Computed values

With HSE06, we obtain for the (010) surface of CaMnF6 [C2/m] (8.6 Å film) a calculated electronic band gap of 3.63 eV. Calculations on a neutral Vac_Al center (site 5 of 5) in ordered AlAs0.4Sb0.6 [R3m] (40-atom cell) with LDA (remark: doubtful) yield a total spin magnetic moment of the cell of 1 μ_B. Calculations on a neutral Va_Mo center (site 1 of 3) in Mo3VSe4Te4 [P3m1] (36-atom cell) with PBEsol+DMFT yield a long-time d-shell moment in the paramagnet (maximum over sites) of 0.679 μ_B and a largest equal-time local magnetic moment of any d shell of 1.945 μ_B. With r²SCAN+D3(BJ)-ATM, we obtain for the (010) surface of Ba3LaO4 [C2/m] (9.4 Å film) an electron work function of 2.52 eV. Calculations on a (110)-oriented surface of CoNiCu [P4mm] (6.9 Å film) with PBEsol yield an average nearest-neighbour interatomic distance of 2.388 angstrom, a slab thickness d between the centres of the outermost atoms of 5.268 angstrom and a minimum nearest-neighbour distance of 2.306 angstrom. Calculations on C38-type MnAlGe with r²SCAN-L yield an electronic DOS in a window of about ±0.4 eV centered on the Fermi energy of 0.423 states/eV per atom, a degree of spin polarisation around EF of -20.86 % and a maximum local spin moment of 1.924 μ_B. As measured, it has an ordered moment of 1.7 μB (Cu2Sb type, for Mn, M(I) site). Calculations on a (10-10)-oriented surface of ScPtSn [P63mc] (7.8 Å film) with MGGAC yield an electronic DOS in a window of about ±0.2 eV centered on the Fermi energy of 0.681 states/eV per atom. Calculations on a (001)-oriented surface of Lu2TiO5 [Cmcm] (10.3 Å film) with PBEsol yield a surface energy per unit area of 1.44 J/m².